Computed values

Compound	Space group	Case	Theory	Remark	Result
K5CuS3	P-62m	-	PBE	doubtful	hole mass (harmonic mean over directions) 5.235 m_e
Se$_5$S	P1, #1	+2% axial strain along [001] at fixed cross-section	LDA	-	hole mass (harmonic mean over directions) 0.223 m_e; energy relative to the unstrained cell 2.945 meV/atom; uniaxial stress, positive in tension 2.007 GPa
Al3As2Sb	I-4m2	+1.5% uniaxial strain along [001], other dimensions held	AM05	-	hole mass (harmonic mean over directions) 0.199 m_e; energy relative to the unstrained cell 1.602 meV/atom; uniaxial stress, positive in tension 1.401 GPa
YAlN$_2$	P4/mmm, #123	-	LAK	-	hole mass (harmonic mean over directions) 0.297 m_e